| Compound | Space group | Theory | States at the Fermi level [per eV per atom] |
|---|---|---|---|
| Nb2FePd9 | P4/mmm | DFT (r2SCAN) | 0.30 |
| Rh$_6$CuAl$_5$ | Cmmm, #65 | DFT (r2SCAN) | 0.24 |
| La$_8$C$_3$N | P6$_3$mc, #186 | DFT (r2SCAN) | 0.49 |
| Y3Ag2Ga9 | Immm | DFT (r2SCAN) | 0.41 |
| BaCaRh2Ge2 | P4mm | r²SCAN+rVV10 | 0.52 |
| HfNiIr | Cmcm, #63 | DFT (r2SCAN) | 0.56 |
| Mn$_2$Ni$_9$Ge | P4/mmm, #123 | DFT (r2SCAN) | 0.51 |
| Mg$_3$Pd$_4$In | I4/mmm, #139 | DFT (r2SCAN) | 0.38 |